Nb:MgZnO₂ (Pmc2₁) at [Nb] = 6.6×10²⁰ cm⁻³, i.e. 3.12% of the Mg sites, ordered alloy, neutral dopants in a periodic supercell, undoped r2SCAN lattice parameters, without SOC; TASK on r2SCAN geometries (remark: the same calculation in HSE06 missed its lab check); a-axis optical effective mass of the pure host with the Fermi level rigidly shifted to give the same electron density 0.446 m_0; rigid-band optical effective mass of the undoped host along the b axis at the same electron density 0.473 m_0; electron optical mass parallel to c for the rigid-band host at equal carrier concentration 0.458 m_0
MgZnO₂:Al (space group Pmc2₁) with Al substituting 6.25% of Mg, [Al_Mg] = 1.3×10²¹ cm⁻³, ordered alloy, neutral dopants in a periodic supercell, undoped r2SCAN lattice parameters, without SOC; r2SCAN meta-GGA (remark: the same calculation in HSE06 missed its lab check); a-axis optical effective mass of the pure host with the Fermi level rigidly shifted to give the same electron density 0.496 m_0; rigid-band optical effective mass of the undoped host along the b axis at the same electron density 0.516 m_0; electron optical mass parallel to c for the rigid-band host at equal carrier concentration 0.505 m_0